{"formula": "a-In–Ga–Zn–O with cation ratio In:Ga:Zn = 1:3:6", "case": "Zn atom (bonded to 4 O; 3.74 Å from the defect) at an O vacancy holding one H (charge +1; as H on metal; the missing O was bonded to 1 Ga and 2 Zn; nearest metals Ga at 1.8 Å, Zn at 1.9 Å, Zn at 2.3 Å, Zn at 2.6 Å and Ga at 3.3 Å)", "xc": "LAK on r2SCAN geometries", "remark": "such values missed their lab check; a learned potential made the glass", "quadrupole coupling C_Q of ⁶⁷Zn [MHz]": 38.6}
{"formula": "gaseous LaCp3(C2H4)", "xc": "PBE0-D3(BJ)", "shortest La-C distance (centre to ligand) [Å]": 2.806, "longest La-C distance (centre to ligand) [Å]": 3.242, "intrinsic atomic orbital charge on the central La [e]": 1.08, "Bader charge on the central La [e]": 1.86}
{"formula": "isolated system of one neutral silicon atom and one neutral tin atom", "case": "lowest electronic state found, relative to the separated-atom limit", "xc": "scalar-relativistic PBE0", "remark": "not checked against measurements", "interaction energy (1.3 Å apart) [eV]": 30.99, "interaction energy (1.4 Å apart) [eV]": 20.34, "interaction energy (1.5 Å apart) [eV]": 12.99, "interaction energy (1.6 Å apart) [eV]": 7.875, "interaction energy (1.8 Å apart) [eV]": 1.932, "interaction energy (2 Å apart) [eV]": -0.949}
{"formula": "a vacancy of Mo beside an adatom of H in free-standing monolayer 2H-MoTe2", "xc": "r2SCAN+rVV10", "remark": "the same atoms are lower as another defect; not checked against measurements", "binding energy (positive if they attract) (between neutral defects) [eV]": 1.55}
{"formula": "amorphous TiSi2O6", "case": "reaction Ti-O + H2O → Ti-OH + H-O of one molecule with one Ti-O bond, at one 1.8 Å bond picked as typical, with the attacked Ti bonded to 5 O, and the leaving O to 1 Si and 1 Ti at an angle of 123° to the bond", "xc": "transition-state theory on r2SCAN+rVV10", "remark": "not checked against measurements; a learned potential made the glass; other bonds change too; may be several orders of magnitude too high; the search is unsure in glasses with a metal; rough, as the saddle's unstable mode wasn't resolved; the attacked bond doesn't fully break; a higher saddle may lie on the way; no tunnelling or back reaction", "log10 of the rate per bond in s⁻¹ (in equilibrium with the gas at 1 bar, 25 °C)": -5.8}
{"formula": "adsorbed O2 on Co/Si-terminated CoSi2(110)", "xc": "rev-vdW-DF2", "remark": "this method missed its lab check on binding energies", "harmonic free energy of adsorption at 10 Pa (200 °C) [eV]": -1.88, "harmonic free energy of adsorption at 10 Pa (300 °C) [eV]": -1.64, "harmonic free energy of adsorption at 10 Pa (400 °C) [eV]": -1.40}
{"formula": "dissociative electron attachment to gas-phase (LiI)2 yielding LiI⁻ and LiI", "xc": "r2SCAN-D4//ωB97X-D3(BJ)", "remark": "not checked against measurements", "thermochemical threshold energy at 0 K [eV]": 1.08}
{"formula": "hexagonal Ru", "sg": "P63/mmc, hexagonal", "case": "free-standing (10-10) slab, 1.41 nm thick,, 12-atomic-layer slab, Ru termination on both sides, each cut 0.78 Å above the adjacent layer, 300 K, current ∥ [0001]", "xc": "PBEsol on rescaled r2SCAN geometries", "remark": "not checked against measurements; functionals differ widely on its moments", "ballistic conductance per width (Fermi level shifted by -0.2 eV) [G₀/nm]": 18.5, "ballistic conductance per width (Fermi level shifted by -0.1 eV) [G₀/nm]": 19.9, "ballistic conductance per width (Fermi level shifted by +0.1 eV) [G₀/nm]": 21.0, "ballistic conductance per width (Fermi level shifted by +0.2 eV) [G₀/nm]": 22.3}
{"formula": "amorphous Al2O3 between TiN(001) electrodes with 5.2 more O per nm²", "case": "model's 4 Al atoms bonded to five O and one N in the amorphous Al2O3 in a stack", "xc": "PBEsol on r2SCAN geometries", "remark": "atoms' shifts narrowly missed their lab check; one small model of the interface; the stack has a lower, rebuilt form; the shift's zero is unsure by a few tenths of an eV; the frozen core made Al's shifts 12% off in test molecules", "mean initial-state Al 2p binding-energy shift (relative to the mean line 3 to 5.5 Å from the metal in the amorphous Al2O3) [eV]": 0.29, "lowest initial-state Al 2p binding-energy shift (relative to the mean line 3 to 5.5 Å from the metal in the amorphous Al2O3) [eV]": 0.10, "highest initial-state Al 2p binding-energy shift (relative to the mean line 3 to 5.5 Å from the metal in the amorphous Al2O3) [eV]": 0.47}
{"formula": "amorphous Ga-Zn oxide (Ga:Zn = 5:1)", "case": "Ga atom (neighbours O at 1.81, 1.86 and 1.87 Å; H at 1.65 Å; nearest metal Ga at 2.72 Å; 1.65 Å from the defect) at an O vacancy holding one H (charge 0; as H on metal; the missing O was bonded to 2 Ga and 1 Zn; nearest metals Ga at 1.8 Å, Zn at 2.0 Å, Ga at 2.2 Å, Ga at 2.6 Å and Ga at 2.8 Å)", "xc": "LAK on r2SCAN geometries", "remark": "not checked against measurements; a learned potential made the glass; the isotropic part lacks core polarization; this form is never the stable one in HSE06", "isotropic ⁶⁹Ga hyperfine coupling [MHz]": 48.6, "principal ⁶⁹Ga hyperfine value (smallest in size) [MHz]": 35.9, "principal ⁶⁹Ga hyperfine value (middle in size) [MHz]": 36.8, "principal ⁶⁹Ga hyperfine value (largest in size) [MHz]": 73.1}
{"formula": "a-InGaZnO4 (cooling rate 3 K/ps)", "case": "O atom (bonded to 1 In, 1 Ga and 2 Zn; 3.71 Å from the defect) at interstitial H (charge +1; as a hydroxyl; nearest metals Ga at 2.3 Å, Ga at 2.6 Å, In at 2.8 Å, In at 3.1 Å and In at 3.1 Å)", "xc": "r2SCAN meta-GGA", "remark": "such values missed their lab check; a learned potential made the glass", "quadrupole coupling C_Q of ¹⁷O [MHz]": 4.86, "field-gradient asymmetry η": 0.53}
{"formula": "α-cristobalite SiO2(101) with 4.9 single silanols per nm²", "case": "O atom (in C2H6GaO; bonded to H and Ga; accepting an H bond from O) of the adsorbed product of the step O-GaEt2* + H2O → O-GaEt(OH)* + C2H6 (earlier: GaEt3 binds at O-H and loses Et as C2H6), coverage 0.61 per nm²", "xc": "PBEsol ΔSCF on r2SCAN+rVV10 geometries", "remark": "its lab check passed, but had no case like this; the product may have lower forms", "core-level O 1s binding energy (from the vacuum level of the adsorbate-free surface, calibrated to one measured line) [eV]": 537.68, "core-level O 1s binding-energy shift (relative to the substrate's own line) [eV]": -0.26}
{"formula": "nitrogen substituting for oxygen in amorphous indium gallium zinc oxide (In:Ga:Zn = 3:2:1)", "case": "O site originally coordinated by Ga (1.84 Å) and two In (2.08 and 2.11 Å)", "xc": "HSE06 hybrid DFT", "remark": "a learned potential made the glass; not checked against measurements, and a related check on crystals missed; a single hole may be bound too weakly; one site in one model", "transition level below conduction band (+1/0) [eV]": 0.52, "transition level below conduction band (0/-1) [eV]": 0.20, "transition level above valence band (+1/0) [eV]": 1.94, "transition level above valence band (0/-1) [eV]": 2.26}
{"formula": "the first transition state in the aqueous cleavage of the Si-Ge bond of Si(GeH3)F2-GeH3 (a cluster model of SiGe) by HF2⁻", "case": "3 further explicit waters, etchant at 1 mol/L, associative path; at this point: Si-F forms", "xc": "B3LYP-D4/C-PCM", "Si-Ge distance (bond to the leaving group) [Å]": 2.389, "magnitude of the imaginary frequency [cm-1]": 51, "Si-F distance (forming bond) [Å]": 2.192, "angle between the forming bond and the bond to the leaving group [degrees]": 82}
{"formula": "AlN(0001) with every outermost Al atom capped, 75% by NH2 and 25% by NH3", "case": "reaction N-H* + HfCp(NMe2)3 → N-Hf(NMe2)3* + CpH (HfCp(NMe2)3 = (cyclopentadienyl)tris(dimethylamido)hafnium), surface cell area 1.00 nm², p = 10 Pa", "xc": "transition-state theory on rev-vdW-DF2//r2SCAN+rVV10", "remark": "this method missed its lab check on sticking probabilities; a lower path may exist; other bonds change too; the polar slab has an unscreened field; with estimated vibrations", "log10 of the net rate per site in s⁻¹, ignoring competing reactions (150 °C)": -33.6, "log10 of the net rate per site in s⁻¹, ignoring competing reactions (250 °C)": -28.0, "log10 of the net rate per site in s⁻¹, ignoring competing reactions (350 °C)": -24.2, "log10 of the net rate per site in s⁻¹, ignoring competing reactions (450 °C)": -21.4}
{"formula": "a-Si3N4 slab terminated by NH2 (4.3 nm⁻²) and NH (4.3 nm⁻²)", "case": "(1-ethyl-1,4-cyclohexadiene)(ethylbenzene)ruthenium adsorbed on a full inhibitor layer of acetylacetone (enol) (bound by Hacac + NH2* → C5H7O2* + NH3; 3.4 per nm²), surface cell area 1.16 nm², p = 10 Pa", "xc": "transition-state theory on rev-vdW-DF2//r2SCAN+rVV10", "remark": "not checked against measurements; crowded by its periodic images; one patch of a glass that a learned potential made; the slab has a lower form; with estimated vibrations", "log10 of the equilibrium fractional coverage by the intact molecule, ignoring reactions (250 °C)": -8.1}